Computed values

* a free-standing (100) film of 6 cation layers cut from antipolar orthorhombic (Pbca) Hf0.5Zr0.5O2, indexed on a 10.0 × 5.2 × 5.1 Å cell, Hf and Zr in alternate planes, with 2 HCl taken up on each face per 27 Å² cell: r²SCAN on r²SCAN+rVV10 geometries (remark: not checked against measurements; sensitive to the arrangement of H) magnitude of the vacuum-level offset between the two faces 0.00 eV